We ran DFT (r2SCAN) on GdAgSeS [P21] and found that its dNN(Ag–S) is 2.64 angstrom, its dNN(Ag–Se) is 2.69 angstrom and its dNN(Gd–S) is 2.77 angstrom. We ran DFT (r2SCAN) on hexagonal BaPd₄In₆ [P6̄m2, no. 187] and found that its dNN(Pd–In) is 2.75 angstrom and its dNN(Ba–In) is 3.51 angstrom. When orthorhombic PdSiTe₄ [Cmc2₁, no. 36] is calculated with r2SCAN+rVV10, the dNN(Pd–Si) is 2.33 angstrom, the dNN(Si–Te) is 2.62 angstrom, the dNN(Pd–Te) is 2.73 angstrom and the Te–Te nearest-neighbor distance is 2.74 angstrom. We ran DFT (r2SCAN) on Mo2Mn3Ni [P63/mmc] and found that its Mn–Mn nearest-neighbor distance is 2.37 angstrom, its dNN(Mn–Ni) is 2.42 angstrom and its dNN(Mo–Mn) is 2.82 angstrom. When trigonal Li₅Zn₂Al₂ [P3̄m1, no. 164] is calculated with DFT (r2SCAN), the dNN(Li–Zn) is 2.60 angstrom, the dNN(Zn–Al) is 2.66 angstrom and the dNN(Li–Al) is 2.70 angstrom. We ran DFT (r2SCAN) on YCuOS [P4/nmm] and found that its dNN(Y–O) is 2.22 angstrom and its dNN(Cu–S) is 2.39 angstrom. We ran r2SCAN+U on rhombohedral Cs₂V₃MoF₁₂ [R3̄m, no. 166] and found that its dNN(V–F) is 2.00 angstrom, its dNN(Mo–F) is 2.06 angstrom and its dNN(Cs–F) is 3.22 angstrom. When triclinic C₈H₇BrO₂Ru [P1̄, no. 2] is calculated with r2SCAN+rVV10, the dNN(H–C) is 1.08 angstrom, the dNN(C–O) is 1.15 angstrom, the C–C nearest-neighbor distance is 1.42 angstrom, the dNN(Ru–C) is 1.86 angstrom and the dNN(Ru–Br) is 2.56 angstrom. When monoclinic Ba₂Fe₃B₅ [C2, no. 5] is calculated with DFT (r2SCAN), the B–B nearest-neighbor distance is 1.63 angstrom, the dNN(Fe–B) is 1.99 angstrom and the dNN(Ba–B) is 2.76 angstrom. When Y2Cu3 [Cmcm] is calculated with DFT (r2SCAN), the Cu–Cu nearest-neighbor distance is 2.39 angstrom and the dNN(Y–Cu) is 2.85 angstrom. We ran DFT (r2SCAN) on cubic UPt₄Au [F4̄3m, no. 216] and found that its Pt–Pt nearest-neighbor distance is 2.65 angstrom, its dNN(Pt–Au) is 3.12 angstrom and its dNN(U–Pt) is 3.13 angstrom. When monoclinic KLiPuCl₅ [C2/c, no. 15] is calculated with r2SCAN+rVV10, the dNN(Li–Cl) is 2.34 angstrom, the dNN(Pu–Cl) is 2.71 angstrom and the dNN(K–Cl) is 3.07 angstrom. When monoclinic Hf₂ZnAl₂ [C2/m, no. 12] is calculated with DFT (r2SCAN), the dNN(Zn–Al) is 2.44 angstrom and the dNN(Hf–Al) is 2.81 angstrom. When cubic KBaCoH₆ [F4̄3m, no. 216] is calculated with DFT (r2SCAN), the dNN(Co–H) is 1.55 angstrom, the dNN(Ba–H) is 2.79 angstrom and the dNN(K–H) is 2.79 angstrom. We ran r2SCAN+rVV10 on CdSbO2F [P21/m] and found that its dNN(Sb–O) is 1.96 angstrom and its dNN(Cd–F) is 2.15 angstrom. When YMgCuZn [F-43m] is calculated with DFT (r2SCAN), the dNN(Mg–Cu) is 2.90 angstrom, the dNN(Mg–Zn) is 2.90 angstrom and the dNN(Y–Cu) is 2.90 angstrom. When orthorhombic Mg₂Pd₅Ag [Pbam, no. 55] is calculated with DFT (r2SCAN), the dNN(Mg–Pd) is 2.75 angstrom and the dNN(Pd–Ag) is 2.77 angstrom. We ran r2SCAN+rVV10 on Ra3PoSe2 [P-3m1] and found that its dNN(Ra–Se) is 3.43 angstrom and its dNN(Ra–Po) is 3.62 angstrom. We ran DFT (r2SCAN) on monoclinic SrCaPd [P2₁/c, no. 14] and found that its Pd–Pd nearest-neighbor distance is 2.85 angstrom, its dNN(Ca–Pd) is 2.92 angstrom and its dNN(Sr–Pd) is 3.12 angstrom. When monoclinic La₄CoBi [C2/c, no. 15] is calculated with DFT (r2SCAN), the dNN(La–Co) is 2.48 angstrom and the dNN(La–Bi) is 3.47 angstrom. We ran DFT (r2SCAN) on cubic TaMnFeCo [F4̄3m, no. 216] and found that its dNN(Mn–Fe) is 2.56 angstrom, its dNN(Ta–Co) is 2.56 angstrom and its dNN(Ta–Fe) is 2.56 angstrom. We ran r2SCAN+U on monoclinic SrAg₂CuF₆ [P2₁/c, no. 14] and found that its dNN(Cu–F) is 1.92 angstrom, its dNN(Ag–F) is 2.36 angstrom and its dNN(Sr–F) is 2.40 angstrom. When tetragonal Ba₂Rh₄SnSb₃ [P4̄m2, no. 115] is calculated with DFT (r2SCAN), the dNN(Rh–Sb) is 2.68 angstrom, the dNN(Rh–Sn) is 2.68 angstrom and the dNN(Ba–Sb) is 3.54 angstrom. We ran DFT (r2SCAN) on orthorhombic V₁₂AlSb₃ [Pmmm, no. 47] and found that its V–V nearest-neighbor distance is 2.28 angstrom, its dNN(V–Al) is 2.66 angstrom and its dNN(V–Sb) is 2.73 angstrom. We ran DFT (r2SCAN) on Nb4VMn5 [P4/mmm] and found that its dNN(V–Mn) is 2.60 angstrom and its dNN(Nb–Mn) is 2.63 angstrom. When orthorhombic Mg₂GaAl₂ [Cmmm, no. 65] is calculated with DFT (r2SCAN), the Al–Al nearest-neighbor distance is 2.66 angstrom, the dNN(Ga–Al) is 2.75 angstrom and the dNN(Mg–Al) is 2.96 angstrom. We ran DFT (r2SCAN) on tetragonal Ni₅Ir₄ [I4/mmm, no. 139] and found that its dNN(Ni–Ir) is 2.54 angstrom and its Ni–Ni nearest-neighbor distance is 2.54 angstrom. We ran DFT (r2SCAN) on cubic YMgZnGa [F4̄3m, no. 216] and found that its dNN(Mg–Zn) is 2.96 angstrom, its dNN(Y–Ga) is 2.96 angstrom and its dNN(Y–Zn) is 2.96 angstrom. When monoclinic CeOBr₂ [P2₁/m, no. 11] is calculated with r2SCAN+rVV10, the dNN(Ce–O) is 2.20 angstrom and the dNN(Ce–Br) is 2.96 angstrom. When LiBr7 [P-1] is calculated with r2SCAN+rVV10, the Br–Br nearest-neighbor distance is 2.41 angstrom and the dNN(Li–Br) is 2.58 angstrom. When tetragonal ScPtAu₂ [P4mm, no. 99] is calculated with DFT (r2SCAN), the dNN(Sc–Au) is 2.76 angstrom, the dNN(Pt–Au) is 2.81 angstrom and the dNN(Sc–Pt) is 2.81 angstrom. We ran DFT (r2SCAN) on rhombohedral Mg₂PdAl₃ [R3̄m, no. 166] and found that its dNN(Pd–Al) is 2.60 angstrom and its dNN(Mg–Al) is 3.03 angstrom.